NaCl-type SmS, 4f electrons treated as valence by PBE0 -> elastic modulus C33 122 GPa, elastic modulus C44 27.0 GPa, elastic modulus C66 27.0 GPa; vs measured: C44 25 GPa (cubic)